Computed values

N in place of O at the 180° domain wall on (010) in polar orthorhombic (Pca21) HfO2, with the tetragonal pattern reversed and the polar layers in register, which is locally Pbca, at +1% biaxial strain across the polar axis, charge -1, defect at (0.25, 0.25, 0.25) of the non-polar parent's cell, 4-fold O site, one defect per 53 Å² of wall by r2SCAN+rVV10 => shortest nitrogen bond at the most stable domain-wall position 2.11 Å, net atomic charge of N from Bader analysis, most stable site at the DW -1.73 e, distance from N to its nearest bonded neighbor in the preferred domain 2.09 Å, q_Bader(N) in the preferred domain -1.74 e